## amorphous InGaZnO4 quenched at 270 K/ps, O atom (bonded to 2 In and 1 Ga; 2.59 Å from the defect) at interstitial H (charge -1; as a hydroxyl; nearest metals Ga at 2.4 Å, In at 2.5 Å, Zn at 2.5 Å, In at 2.8 Å and In at 2.8 Å)
HSE06 on r²SCAN geometries results
remark: such values missed their lab check; a learned potential made the glass; metals trap two of the electrons, and in HSE06 such forms are almost never as stable as charge +1; includes a lasting rearrangement of the glass
¹⁷O quadrupole coupling constant (C_Q): 5.17 MHz

## polar o-Hf0.5Zr0.5O2 (Pca2_1) with a cation sublattice that is 12.5% Nb and 3.12% vacant, the vacancies compensating the Nb, zero stress, one Zr14Hf13Nb4O64 special quasirandom structure (SQS)
r²SCAN+rVV10 results
effective coordination number (ECN) of Nb: 5.9
average bond length of Nb: 2.020 Å
effective coordination number (ECN) of Hf: 6.7
average bond length of Hf: 2.127 Å
effective coordination number (ECN) of Zr: 6.6
average bond length of Zr: 2.139 Å